Computed values

orthorhombic RbBi(SCN)4 (P21212, #18) / r2SCAN meta-GGA / effective hole mass parallel to b 2.9 m₀ / hole effective mass along the c axis 4.8 m₀ / m*h,a 9.4 m₀
orthorhombic Y7CuS5 (Cmcm, #63) / r2SCAN meta-GGA / enthalpy of formation -1.80 eV atom⁻¹
Li4TcH5 (I4/m) / r2SCAN meta-GGA / energy separation between the two highest valence bands 0.00 eV
Sr2CaNpN4 (Fmm2) / r2SCAN meta-GGA / mean Bader basin volume V_Bader of Sr 16.8 Å^3 / mean Bader basin volume V_Bader of Ca 13.8 Å^3 / mean Bader basin volume V_Bader of Np 16.3 Å^3 / mean Bader basin volume V_Bader of N 16.9 Å^3
cubic ScMg16Al12 (I-43m, #217) / r2SCAN meta-GGA / stiffness coefficient c11 104 GPa / stiffness coefficient c12 32.8 GPa / stiffness coefficient c44 18.3 GPa
monoclinic C5H8F4N2O (C2/c, #15) / r²SCAN+rVV10 / energy above hull (E_hull) 716 meV per atom / cohesive energy 3.91 eV atom⁻¹ / mass density 1.85 g/cm³
tetragonal NiRh2Al3 (P4/mmm, #123) / r2SCAN meta-GGA / ε″ (interband, 3 eV) 10 / ε″ (interband, 5 eV) 5.9
tetragonal BaZn2GaGe (I4mm, #107) / r2SCAN meta-GGA / principal component of the electric field gradient at the germanium site 3.80 ×10²¹ V/m² / (Vxx − Vyy)/Vzz at the Ge site 0.00 / absolute value of the nuclear quadrupole coupling constant of germanium 18.0 MHz / highest Ge NQR frequency 3.01 MHz
trigonal Zr2Te2Se (P-3m1, #164) / r²SCAN+rVV10 / DOS at EF with SOC 0.34 per eV per atom
cubic ordered InSb0.125As0.875 (F-43m, #216) / r²SCAN+rVV10 / elastic shear modulus 27.2 GPa / Young's modulus E 70.5 GPa / Poisson ratio 0.30 / mass density 5.62 g/cm³ / incompressibility K 57.6 GPa / elastic anisotropy (universal index) 0.68
rhombohedral Y6ZrO12 (R-3, #148) / r2SCAN meta-GGA / B/G 2.15 / vl 7.05 km/s / transverse sound velocity 3.78 km/s / mean acoustic wave velocity 4.22 km/s / θ_Debye 524 K / minimum lattice thermal conductivity κ_min 1.4 W/m-K
Sr2Zn2Sn (C2/m) / r2SCAN meta-GGA / ratio of absorption cross-section to particle volume for a small sphere suspended in water at wavelengths of 400 to 700 nm 17 μm²/μm³ / ratio of absorption cross-section to particle volume for a small sphere suspended in water at wavelengths of 700 to 1350 nm 6.2 μm²/μm³
Ca2Sb (P4/nmm) / r²SCAN+rVV10 / net magnetization 0.33 μB per atom
rhombohedral Sr2Au6AlSi (R-3m, #166) / r2SCAN meta-GGA / ε″ (interband, 3 eV) 8.1 / ε″ (interband, 5 eV) 4.2
triclinic C20H19N (P-1, #2) / r²SCAN+rVV10 shifted to the HSE06 gap / direct absorption edge (α = 1 μm⁻¹) 4.01 eV / computed excess of the optical onset over the energy gap 0.02 eV / direct absorption edge (α = 10 μm⁻¹) 4.02 eV / direct contribution to the absorption coefficient at 589 nm 0.00 per μm / ideal solar cell efficiency η (thickness L = 0.5 μm, direct absorption) 0.0 %
orthorhombic YCo2RhSi2 (Imma, #74) / r2SCAN meta-GGA / real permittivity ε′ at 633 nm -0.62 / ε″(633 nm) 18
orthorhombic Mg3Ga4Al4 (Immm, #71) / r2SCAN meta-GGA / hyperbolic window width 0.00 eV / absorptive part ε2 of the interband dielectric function averaged from 800 to 2500 nm 66
Cr2AsTe6 (P-31m) / r²SCAN+rVV10 / net magnetization 0.00 μB per atom
hexagonal Ba2Zn2Sb2O (P63/mmc, #194) / r²SCAN+rVV10 / effective mass of conduction electrons within the a–b plane 0.22 m₀ / electron effective mass along c 0.75 m₀
triclinic C6H17Cl3GeO2P2 (P-1, #2) / r²SCAN+rVV10 / electron effective mass in a direction tilted 7 degrees from the a axis 3.0 m₀ / effective mass of electrons at an angle of 22° to [1−1−1] 14 m₀ / effective mass of electrons at an angle of 17° to [01−1] 30 m₀
triclinic AuPaCl6 (P-1, #2) / r²SCAN+rVV10 / energy above hull (E_hull) 24 meV per atom / cohesive energy 3.99 eV atom⁻¹ / mass density 4.74 g/cm³ / formation energy per atom including spin-orbit coupling -1.673 eV atom⁻¹
tetragonal Sr2Pt4GaAl3 (P-4m2, #115) / r2SCAN meta-GGA / intensity reflection coefficient at 450 nm 57 % / intensity reflection coefficient at 550 nm 65 % / intensity reflection coefficient at 633 nm 68 % / intensity reflection coefficient at 650 nm 68 %
tetragonal ZrNiSiP (P4/nmm, #129) / r2SCAN meta-GGA / ε″ (interband, 0.5 eV) 46 / ε″ (interband, 0.75 eV) 41 / ε″ (interband, 1 eV) 33 / ε″ (interband, 1.25 eV) 29 / ε″ (interband, 1.5 eV) 26 / ε″ (interband, 2 eV) 18
tetragonal RhPt6Au (P4/mmm, #123) / r2SCAN meta-GGA / ε″ (interband, 3 eV) 12 / ε″ (interband, 5 eV) 4.6